Computed values

compound  symmetry  method  remark  result
InZr4SiC2  P-6m2  SevenNet-l3i5 (machine-learned potential)  -  lowest zone-center optical phonon frequency (negative if imaginary) 65.14 cm^-1
Zr3In  P63/mmc  MACE-MPA-0 (machine-learned potential)  without LO-TO splitting  highest-frequency Γ mode without LO–TO splitting 141 cm^-1